Calculated properties

SevenNet-0 (machine-learned potential) predicts that Si2Sb3AsO14 (space group P3) (remark: doubtful: the cell and its end members may not have kept one structure) has an E_mix (ref. SiSb2O7 and SiAs2O7, both P63/m) of 5.264 meV per atom.